DFT results

We ran r2SCAN meta-GGA on V2Cr4Al3C3 [C2/c] and found that its number of electrons in occupied 2p states per C atom is 3.2 and its carbon 2p band centre (filled states only, Fermi level at zero) is -4.94 eV. When NiIrSbO6 [P4_2nm] is calculated with r2SCAN+U, the G is 103 GPa, the modulus of elasticity in tension is 267 GPa, the transverse contraction ratio is 0.29, the density is 7.97 g/cm³, the bulk modulus of elasticity is 212 GPa and the universal anisotropy factor AU is 1.5. When KCu4F8 [C2/m] is calculated with r2SCAN+U, the magnetisation μ0M is 0.16 T and the spin polarisation at the Fermi level is -100 %. We ran r2SCAN meta-GGA on MgPd4Zn2Sn [P4/mmm] and found that its Pd 4d PDOS at EF (states/eV/Pd atom) is 0.21, its Zn 3d PDOS at EF (states/eV/Zn atom) is 0.006, its Sn 5s PDOS at EF (states/eV/Sn atom) is 0.095 and its Sn 5p PDOS at EF (states/eV/Sn atom) is 0.47. We ran r2SCAN+rVV10 on Gd2BiI2 [P-3m1] and found that its enthalpy of formation is -1.34 eV/atom. When Ti2S3 [P-31c] is calculated with r2SCAN meta-GGA, the CIE 1976 lightness is 63, the colour parameter a* is -5, the yellowness (b*) is 3 and the colour coordinate C* (CIELAB) is 6. We ran r2SCAN meta-GGA on RbHgGaF6 [P312] and found that its number of electrons in occupied 4p states per Ga atom is 0.5, its occupied Ga 4p band centre relative to the VBM is -3.26 eV, its number of electrons in occupied 2p states per F atom is 5.7 and its occupied F 2p band centre relative to the VBM is -2.01 eV. We ran r2SCAN meta-GGA on ZrNi12 [I4/mmm] and found that its number of electrons in occupied 4d states per Zr atom is 3.0, its zirconium 4d band centre (filled states only, Fermi level at zero) is -3.04 eV, its number of electrons in occupied 3d states per Ni atom is 8.8 and its nickel 3d band centre (filled states only, Fermi level at zero) is -2.20 eV.